Computed values

| formula | space group | theory | calculated largest gap near E_F [eV] | calculated gap between the highest occupied and lowest unoccupied levels [eV] |
|---|---|---|---|---|
| H2 K1 O3 P1 Te1 | Cm, no. 8 | PBEsol+D3(BJ) | 2.903 | 2.903 |